Calculated properties

Q: What does ωB97M-V//r2SCAN+rVV10 give for the etch step (*Si)SiH2Cl + H2O(g) → *SiH + SiH2Cl(OH)(g) (H2O breaking the last Si-Si back bond) on Si(111) covered by 1 ML H (one per top Si atom) (1.15 nm² cell) (remark: r2SCAN+rVV10 missed its lab check on barriers)?
A: The activation barrier (from the adsorbed state) is 1.46 eV, the transition-state energy (relative to the separated reactants) is 1.25 eV, the reverse barrier (from the adsorbed products) is 2.18 eV and the overall barrier (largest rise from any state to a later one, desorption included) is 1.46 eV.

Q: What does r2SCAN+rVV10 give for the reaction O-H* + O-ZrCl3* → (O)2ZrCl2* + HCl (later ligand exchange; following O-H* + ZrCl4 → O-ZrCl3* + HCl; the grafted Zr is bonded to one O and one OH of the surface) on OH-covered a-SiO2 with 4.1 OH nm⁻² (1.45 nm² cell) (remark: this method missed its lab check on barriers; a higher saddle may lie on the way; one patch of a glass that a learned potential made; the saddle may be that of another motion)?
A: The activation barrier is 0.54 eV, the reverse barrier (from the adsorbed products) is 0.00 eV and the overall barrier (largest rise from any state to a later one, desorption included) is 0.92 eV.

Task: estimate the RPBE//r2SCAN+rVV10 result for the reaction Si2Cl6 → SiCl3* + SiCl3* (dissociative adsorption; SiCl3 = trichlorosilyl) on bare β-Si3N4(0001) (1.50 nm² cell) (remark: r2SCAN+rVV10 missed its lab check on barriers).
Answer: activation barrier (from the adsorbed state) 1.53 eV and transition-state energy (relative to the separated reactants) 0.36 eV

Task: estimate the RPBE//r2SCAN+rVV10 result for the etch step (*Ge)(*GeCl)(*Si)SiCl + Cl2(g) → (*Ge)(*Si)SiCl2 + *GeCl2 (Cl2 breaking the Si-Ge dimer bond) on 2×1-reconstructed Si0.5Ge0.5(100) surface, one Cl per dimer atom (1.22 nm² cell) (remark: r2SCAN+rVV10 missed its lab check on barriers; a lower path may exist; one random arrangement of the alloy).
Answer: activation barrier (from the adsorbed state) 1.79 eV, transition-state energy (relative to the separated reactants) 1.92 eV, reverse barrier 2.09 eV and overall barrier (largest rise from any state to a later one) 1.92 eV

Q: What does rev-vdW-DF2//r2SCAN+rVV10 give for the reaction Hf(NEtMe)4 → HfC12H32N4(H)* (in which the surface's O-H bond parts, with what it took from the surface in brackets; Hf(NEtMe)4 = tetrakis(ethylmethylamido)hafnium) at a full inhibitor layer of aniline (bound by aniline + OH* → C6H6N* + H2O; 4.2 per nm²), less one molecule per cell, on amorphous HfO2 film surface with an areal OH density of 6.7/nm² (1.19 nm² cell) (remark: not checked against measurements; crowded by its periodic images; one patch of a glass that a learned potential made)?
A: The activation barrier (from the adsorbed state) is 0.29 eV.